crystal, system, method, remark, result
Ta(110) (clean surface), "ordered monolayer of the carboxylic acid C5H10O2 (R-COOH → RCOO* + ½ H2, R = butyl)", rev-vdW-DF2, "not checked against measurements; a small difference, which magnifies errors; at one density or more, a carboxylate has bent over, and binds through its carbon too", reaction energy per additional molecule as coverage goes from 3.72 to 4.35 nm⁻² (negative if favourable) -6.2 eV; reaction energy per additional molecule as coverage goes from 4.35 to 5.21 nm⁻² (negative if favourable) -0.4 eV
gas-phase dissociative electron attachment e⁻ + Mo(NtBu)Br → Mo(NtBu) + Br⁻, -, B2GP-PLYP-D3(BJ)//ωB97X-D3(BJ), not checked against measurements; a ground state's spin is unsure; spin-contaminated, reaction threshold energy from thermochemistry at 0 K 1.24 eV